DFT results

compound; space group; system; method; remark; result; expt.
Ta4Co2Se13; C2/m, no. 12; (40-1)-oriented surface, NSP calculation; r2SCAN+rVV10; -; surface energy 0.3 J/m2; -
NbTaSe; P4/nmm, no. 129; -; vdW-DF-cx; -; net moment 0.0 μB/atom; -
Ca15CdGe16O48; Cm; -; r2SCANh; -; calculated band gap 3.8 eV; -
Ta3CuO8; P21/c, no. 14; -; r2SCAN; -; energy of formation -2.7 eV/atom; -
Hg2Ge2AsP3; C2, no. 5; -; r2SCAN; -; calculated least direct gap 0.09 eV; -
Li7AsN4; P-43m, no. 215; -; r2SCAN; -; "density 2.75 g/cm³; cohesive energy 3.31 eV/atom"; -
B2 NiAl; Pm-3m; (110) surface; r2SCAN; on (110), nearest to Ni; barrier to splitting gaseous H2 in r2SCAN 0.221 eV; -
Pd7Ti3; C2/m, no. 12; (201)-oriented surface; r2SCAN; -; surface energy 1.9 J/m2; -
GaFe14Mn; Pm-3m, no. 221; -; r2SCAN; -; "density 7.83 g/cm³; energy above competing phases 28 meV/atom; cohesive energy 4.47 eV/atom; states at Fermi level 0.50 per eV per atom"; -
Al3Ca3SbSi2O14; P321, no. 150; point defect Ni(i); the study of a defect (r2SCAN, against HSE06's band edges); -; "defect's formation energy in mid-gap, under the growth that favours it 2.35 eV; interstitial's formation energy in mid-gap, from its element 2.25 eV"; -
VPb31Se32; Pm-3m, no. 221; -; LDA; -; volume 27 Å³/atom; -
vysotskite (palladium(II) sulfide); P42/m, no. 84; -; r2SCAN; -; "density 6.61 g/cm³; energy above competing phases -128 meV/atom; cohesive energy 3.99 eV/atom"; density 6.728 g/cm³ (tetragonal, single crystal), cohesive energy 724 kJ/mol (heats of formation)